## Mg2MnCoNi4N2 (I4/mmm)
SCAN results
remark: not the ground state; doubtful: it includes the strain energy of another functional's geometry
energy of mixing ΔE<sub>mix</sub> (reference states: MgCoNi<sub>2</sub>N and MgMnNi<sub>2</sub>N, both in space group P4/mmm): 1.173 meV atom⁻¹